HSE06 predicts that SrCu₄Sb₂ (R3̄m) (remark: without LO-TO splitting) has a highest-frequency Γ mode without LO–TO splitting of 181 cm-1.
r²SCAN gives AlGa₂P₂Sb (Cm) (remark: without LO-TO splitting) a highest-frequency Γ mode without LO–TO splitting of 428 cm-1.
LDA gives aluminum monotelluride (AlTe) (Fm3̄m) (+1.5% uniaxial strain along [001]) (remark: without LO-TO splitting) a highest-frequency Γ mode without LO–TO splitting of 162 cm-1.
HSEsol gives IrPt (Pmma) (remark: without LO-TO splitting) a highest-frequency Γ mode without LO–TO splitting of 198 cm-1.
GFN1-xTB (tight binding) gives ordered In₀.₅Al₀.₅P (I4̄2d) (+1.5% biaxial strain in the (001) plane) (remark: without LO-TO splitting) a highest-frequency Γ mode without LO–TO splitting of 394 cm-1.
PBEsol+D3(BJ)-ATM gives Rb4TeSe (P4/mmm) (remark: without LO-TO splitting) a highest-frequency Γ mode without LO–TO splitting of 105 cm-1.
Stillinger-Weber (force field) predicts that HgZn4Te5 (I-4m2) (remark: without LO-TO splitting) has a highest-frequency Γ mode without LO–TO splitting of 276 cm-1.
rVV10 gives BiIn₃S₂Te₄ (R3m) (remark: without LO-TO splitting) a highest-frequency Γ mode without LO–TO splitting of 206 cm-1.
MACE-MPA-0 (machine-learned potential) gives ordered NaSn₀.₅Ge₀.₅Te₂ (Fmm2) (remark: without LO-TO splitting) a highest-frequency Γ mode without LO–TO splitting of 187 cm-1.
r²SCAN predicts that LiInTe2 (P-3m1) (+1.5% uniaxial strain along [11-20], other dimensions held) (remark: without LO-TO splitting) has a highest-frequency Γ mode without LO–TO splitting of 232 cm-1.
PET-OMat-S (machine-learned potential) gives Co₂ZnSn (Fm3̄m) (remark: without LO-TO splitting) a highest-frequency Γ mode without LO–TO splitting of 216 cm-1.
r²SCAN gives PbSi₃CGe₃ (Pmm2) (remark: without LO-TO splitting) a highest-frequency Γ mode without LO–TO splitting of 749 cm-1.
r²SCAN predicts that V₈Rh (I4/mmm) (+2.4% uniaxial strain along [001]) (remark: without LO-TO splitting) has a highest-frequency Γ mode without LO–TO splitting of 326 cm-1.
PBEsol predicts that Ca2CdZnSe4 (R3m) (remark: without LO-TO splitting) has a highest-frequency Γ mode without LO–TO splitting of 266 cm-1.
PET-OMAD-S (machine-learned potential) predicts that ordered Ti₂CSi₀.₅Sn₀.₅ (P6̄m2) (remark: without LO-TO splitting) has a highest-frequency Γ mode without LO–TO splitting of 635 cm-1.
HISS predicts that YZnGa (P6₃mc) (at 4 GPa) (remark: without LO-TO splitting) has a highest-frequency Γ mode without LO–TO splitting of 234 cm-1.